Computed values

When Rh on C's site in C in Fd-3m (charge -1, atom: Rh with 10 C at 1.82 to 2.56 Å, part of the defect) is calculated with r2SCAN ΔSCF (remark: such values missed their lab check, which had only other elements; the ground state's spin is unsure; one k-point can split like atoms by about 0.3 eV), the Rh 3d core-level binding energy shift relative to substitutional Rh on the C site in charge state +1 is -3.78 eV, the initial-state contribution to the Rh 3d core-level shift relative to substitutional Rh on the C site in charge state +1 is -3.89 eV and the final-state screening term in ΔE_B(Rh 3d) relative to Rh_C(q = +1) is 0.11 eV.